With optB88-vdW, we obtain for Sn2NiCu2Ag3 (Amm2) (-0.75% isotropic strain within the (010) plane) a density of states within about 0.2 eV of the Fermi level of 0.425 states/eV per atom, an energy relative to the unstrained cell of 0.627 meV/atom and a mean in-plane stress, positive in tension of -0.833 GPa. Calculations on PbTiCSn (Pmm2) (at 1 GPa) with LDA yield a density of states within about 0.2 eV of the Fermi level of 0.566 states/eV per atom. With vdW-DF-cx, we obtain for VScBr6 (P-31m) (cell parameters taken from ScVCl6) a density of states within about 0.2 eV of the Fermi level of 0.652 states/eV per atom, a spin polarisation near the Fermi level of 99.96 % and a largest spin moment on one atom of 1.802 μB. Calculations on MoNbS3Se (P3m1) with optB88-vdW yield a density of states within about 0.2 eV of the Fermi level of 0.466 states/eV per atom. Calculations on C15 Ni2Hf (Fd-3m) with PBE yield a density of states within about 0.2 eV of the Fermi level of 0.640 states/eV per atom. Calculations on SnInCu2Au2 (I4mm) with PBE+D3(BJ) yield a density of states within about 0.2 eV of the Fermi level of 0.306 states/eV per atom. Calculations on Heusler Co2MnGe with PBEsol yield a density of states within about 0.2 eV of the Fermi level of 0.311 states/eV per atom, a mean Fermi velocity of 5.204 10⁵ m/s, a spin polarisation near the Fermi level of 96.79 % and a largest spin moment on one atom of 2.996 μB. When it is measured, the ordered moment is 3.6 μB (L21, for Mn). Calculations on PtCoSi2 (Pmc2_1) with WC yield a density of states within about 0.2 eV of the Fermi level of 0.228 states/eV per atom.